DFT results

## MgCdSi2P4 [I-4], interstitial H, in the growth that favours it most
r2SCAN with HSE06 band edges results
formation energy ΔE$_{f}$ with the Fermi level at the center of the bandgap: 1.37 eV